Calculated properties

formula & symmetry & case & theory & remark & result \\
\hline
SiC & P63mc & interstitial Al at the C core of the basal 30° Shockley partial, 4H polytype, Burgers vector 1/3⟨1-100⟩, line along ⟨11-20⟩, glide plane (0001), core structure: glide set, with its core atoms paired along the line, one defect per 12.3 Å of line & r2SCAN & this method missed its lab check in Si & binding energy to the dislocation (positive = attractive) for a mid-gap Fermi level, charge state +1 at the core and +3 in the bulk 4.74 eV; defect–dislocation binding energy for q = +1, positive for attraction 5.65 eV \\
ZnMgSe2 & P-4m2, #115 & point defect Si_Zn, alloy with ordered site occupancies & r2SCAN+rVV10 & - & Q_Bader(Si), q = +2 2.22 e; Q_Bader(Si), q = 0 0.84 e \\
pre-reactive complex of the gas-phase protonolysis reaction MoOF4 + CH3CH(CH3)OH -> MoO(CH3CH(CH3)O)F3 + HF & - & singlet spin state & PBE0-D3(BJ)//ωB97X-D3(BJ) & not checked against measurements & relative enthalpy ΔH at 298 K (isolated reactants taken as zero) -74.4 kJ mol⁻¹ \\
Rh & Fm-3m & randomly placed Ti atoms on Rh sites, 12.0 per 100 lattice sites & PBEsol & - & typical Ti–Ti NN distance 2.90 Å; typical shortest Ti–Rh distance for each Ti atom 2.59 Å; typical Rh–Rh NN distance 2.64 Å \\
YAG (Y3Al5O12) & Ia-3d & Cd on Y's site & HSE06 & this charge state isn't settled & closest cadmium–oxygen distance, charge state +2 2.25 Å; displacement of Cd from the lattice site in charge state +2 0.32 Å \\
reaction Ir(MeCp)(cod)* → Ir(cod)* + (MeCp)* on Ir(211) precovered with 7.7 NH per nm² & - & 1.82 nm² cell, cod: 1,5-cyclooctadiene & rev-vdW-DF2 & this method missed its lab check on clean surfaces' barriers; any barrier to entering the layer is left out & energy of the activated complex relative to the reactant in the gas phase -0.26 eV \\
amorphous TiO2 & - & reaction Ti-O + CH3OH → Ti-OCH3 + H-O of one molecule with one Ti-O bond, at one 1.95 Å bond picked as typical, with the attacked Ti bonded to 6 O, and the leaving O to 3 Ti at angles of 107° and 135° to the bond & r2SCAN+rVV10 & barely checked against measurements; a learned potential made the glass; other bonds change too; probably about 0.2 eV too low, to judge by coupled cluster on molecules; the search is unsure in glasses with a metal; the attacked bond doesn't fully break; a higher saddle may lie on the way & saddle-point energy (isolated molecule + pristine glass taken as zero) 3.72 eV \\
diamond-structure Si (Fd-3m) in which V replaces 0.781% of the atoms (N_V = 3.9×10²⁰ cm⁻³) & - & neutral dopants on a regular lattice, r2SCAN cell of the dopant-free crystal, SOC off & r2SCAN & not checked against measurements; its carriers are neither clearly free nor bound & centroid of the majority-spin V d resonance in the valence band relative to E_VBM -0.31 eV; bottom of the majority-spin V d level in the valence band (above the valence band edge) -1.10 eV; upper edge of the V d states within the valence band in the majority-spin channel, referred to the VBM -0.11 eV; filling of the majority-spin V d level in the valence band 98 %; share on V of the majority-spin V d level in the valence band 64 % \\
MoS2 & - & primary knock-on sulfur atom, 2H phase, one run with a 15.7 eV PKA bonded to 3 Mo atoms, 150-atom cell at 0 K, r2SCAN+rVV10 lattice constants, PKA launched ~3° off [10-10] and 65° from the vector to a bonded neighbour, aimed 1.4 Å wide of the Mo atom 3.7 Å in front & r2SCAN molecular dynamics & - & primary knock-on atom (PKA) kinetic energy Ek at a simulation time of 3.48 fs 15.10 eV; primary knock-on atom (PKA) kinetic energy Ek at a simulation time of 5.86 fs 14.16 eV; primary knock-on atom (PKA) kinetic energy Ek at a simulation time of 8.33 fs 12.95 eV; primary knock-on atom (PKA) kinetic energy Ek at a simulation time of 12.26 fs 10.87 eV; primary knock-on atom (PKA) kinetic energy Ek at a simulation time of 18.13 fs 8.18 eV; primary knock-on atom (PKA) kinetic energy Ek at a simulation time of 26.92 fs 4.85 eV \\
reaction MoO2(acac)2* → MoO2(CH3C(O)CC(CH3)O)(acac)* + H* on Mo(110) precovered with 4.6 H per nm² & - & 1.75 nm² cell, acac: acetylacetonate & optB88-vdW//rev-vdW-DF2 & the same calculation in rev-vdW-DF2 missed its lab check on clean surfaces' barriers; an adsorbed state may be short-lived & reaction barrier measured from the adsorbed reactant 0.80 eV \\
non-polar orthorhombic (Pbcn) HfO2 with Y on 6.25% of the cation sites and compensating vacancies on 1.56% of the O sites & - & clamped to the polar phase's (111) plane at +3% biaxial strain, in its own lowest orientation, one quasi-random Hf30Y2O63 cell & r2SCAN+rVV10 & not checked against measurements & relative energy with respect to the ferroelectric Pca2_1 film 45.4 meV per formula unit \\
gas-phase dissociative electron attachment e⁻ + Cr(CO)4(NCMe) → Cr(CO)3(NCMe)⁻ + CO & - & NCMe: acetonitrile & ωB97M-V//ωB97X-D3(BJ) & not checked against measurements; the double hybrid and the other functionals disagree & thermochemical threshold at 0 K -0.31 eV \\
MgO & Fm-3m & B on Mg's site next to a vacancy of Mg, charge 0, spin 1/2, about Cs symmetry & r2SCAN on HSE06 geometries & HSE06, which gave the structure, may spread the hole too far & net spin magnetization summed over all B sites 0.00 electrons; net spin magnetization summed over all Mg sites -0.02 electrons; net spin magnetization summed over all O sites 1.02 electrons \\
Al-substituted Pbca Hf0.25Zr0.75O2 (antipolar orthorhombic), Al/(all cations) = 6.25%, compensating O vacancy site fraction = 1.56% & - & fully relaxed, single Zr23Hf7Al2O63 SQS & PBEsol & not checked against measurements & ΔE relative to the polar Pca2_1 phase 4.7 meV per formula unit \\
MoN & Pnma, #62 & vacancy-mediated Pt diffusion, substituting for Mo, with an Mo vacancy partner, cell setting b < c < a, rich conditions bounded by the elemental phases or by spontaneous vacancy formation, other compounds neglected & r2SCAN & this method missed its lab check; the perfect host can distort, which makes this less sure; a structure wasn't relaxed in its final electronic state; diffusion in real samples may be far faster & diffusion activation energy at the equilibrium vacancy concentration under Mo-rich conditions 2.99 eV; diffusion activation energy at the equilibrium vacancy concentration under N-rich conditions 1.97 eV \\
In-Ga-Zn oxide (amorphous, 3:1:1 metal atomic ratio) & - & O atom (bonded to 2 In and 1 Ga; to 2 In and 2 Zn without the defect; 3.60 Å from the defect) at interstitial H (charge -1; as a hydroxyl; nearest metals Zn at 2.4 Å, In at 2.6 Å, Ga at 2.6 Å, In at 2.7 Å and In at 2.9 Å) & r2SCAN & not checked against measurements; a learned potential made the glass; metals trap two of the electrons, and in HSE06 such forms are almost never as stable as charge +1; includes a lasting rearrangement of the glass; without the cell's charged background, about 0.2 eV higher per unit of positive charge; with the core hole its sign may differ & initial-state oxygen 1s core-electron binding energy minus its mean value in the film without defects -0.35 eV; O 1s binding energy shift without final-state effects, relative to the same atom in the absence of the defect -0.46 eV \\
In-Ga-Zn oxide (amorphous, 2:3:1 metal atomic ratio) & - & O atom (bonded to 3 Ga; 2.83 Å from the defect) at an O vacancy with one H 3.9 Å away (charge -1; as H on metal; the missing O was bonded to 1 In, 2 Ga and 1 Zn; the metals nearest to the vacant site are Zn at 1.5 Å, Ga at 1.8 Å, Ga at 2.1 Å, Zn at 2.6 Å and In at 3.6 Å) & HSE06 on r2SCAN geometries & such values missed their lab check; a learned potential made the glass; metals trap two of the electrons, and in HSE06 such forms are almost never as stable as charge +1 & ¹⁷O C_Q 5.31 MHz \\
cubic Y2O3 & Ia-3 & N on O's site next to a vacancy of Y, charge +1, spin 1/2, on the Y site with 6 O at a mean 2.28 Å, about C1 symmetry, nucleus: O with 1 N at 1.36 Å and 3 Y at 2.43 to 2.74 Å, 1.36 Å from the atom with the most spin, mean of 2 alike & HSE06 & - & atomic p spin population ρp (PAW sphere) 0.107 electrons \\
clean monoclinic ZrO2(-111) surface & - & ligand transfer O* + COCl2 → O-COCl* + Cl*, which hands Cl to a top Zr atom (originally bonded to 6 O), 1.33 nm² supercell & r2SCAN+rVV10 & not checked against measurements & adsorption energy E_ads prior to reaction, with negative values for exothermic adsorption -0.88 eV; reaction energy ΔEr from the isolated reactants to the product -2.94 eV \\
adsorbate-free Cu(111) & - & C atom (in C2H6Al; bonded to 3 H and Al; one of 2 alike) of the adsorbed product of the step AlMe3 → AlMe2* + Me*, coverage 1.14 × 10¹⁴ cm⁻² & r2SCAN on r2SCAN+rVV10 geometries & the product may have lower forms & Bader atomic charge q(C) in the electronic ground state -0.66 e; final-state partial charge on C from Bader analysis, including the charge of the core hole -1.33 e; increase in the adsorbate's Bader electron population with the core hole (an overestimate of the charge transfer) 0.55 \\
clean AlN(000-1)-2×2 with Al adatoms & - & reaction C3H8(g) → CH(CH3)2* + H* (dissociative adsorption; CH(CH3)2 goes to the Al adatom and H to the N rest atom) at an adatom and the nearest rest atom (bare Al and bare N), 1.00 nm² cell & rev-vdW-DF2//r2SCAN+rVV10 & not checked against measurements & E_ads of the unreacted molecule (negative = bound) -0.52 eV; overall reaction energy, from the separated reactants to the product -2.15 eV \\
InP (F-43m) with Hg on 6.25% of the In sites (1.2×10²¹ cm⁻³) & - & periodic array of neutral dopants, at the undoped r2SCAN+rVV10 lattice, no spin-orbit coupling & r2SCAN & the same calculation in HSE06 missed its lab check & shift of the absorption edge to higher energy 0.361 eV; hole optical mass 0.534 m_0; ħω_p 1.78 eV \\
TiAl & P4/mmm & L10 structure, in compression along [100], other stresses relaxed & r2SCAN & not checked against measurements; run without spin, though a magnetic state lies lower at the highest stress & first-peak true compressive stress of the perfect crystal 11.1 GPa; engineering compression strain ε_peak corresponding to the peak stress 14 %; ideal strength to Young's modulus ratio 0.084 \\
gaseous H2CS & - & name: thioformaldehyde & binary-encounter-Bethe (BEB) theory on G0W0 levels//ωB97X-D3(BJ) & not checked against measurements & peak position of the electron-impact ionization cross section 64 eV \\